Computed values

Task: estimate the r2SCAN+rVV10 shifted to the HSE06 gap result for KSmSiSe4 (P21).
Answer: static refractive index n(0) 2.33, high-frequency dielectric constant 5.42, 589 nm refractive index 2.45, long-wavelength birefringence 0.104, birefringence at 589 nm 0.135 and reciprocal dispersive power 14

Task: estimate the r2SCAN+rVV10 shifted to the HSE06 gap result for C13H22N2O (P-1).
Answer: static refractive index n(0) 1.62, high-frequency dielectric constant 2.63, 589 nm refractive index 1.64, long-wavelength birefringence 0.075, birefringence at 589 nm 0.081 and reciprocal dispersive power 65

Q: What does r2SCAN+rVV10 shifted to the HSE06 gap give for C16H16CoN2O4 (P-1)?
A: The static refractive index n(0) is 1.77, the high-frequency dielectric constant is 3.14, the 589 nm refractive index is 1.84, the long-wavelength birefringence is 0.357, the birefringence at 589 nm is 0.467 and the reciprocal dispersive power is 11.

Q: What does r2SCAN shifted to the HSE06 gap give for GeLi2MgS4 (Pmn2_1)?
A: The static refractive index n(0) is 2.05, the high-frequency dielectric constant is 4.21, the 589 nm refractive index is 2.12, the long-wavelength birefringence is 0.014, the birefringence at 589 nm is 0.015 and the reciprocal dispersive power is 23.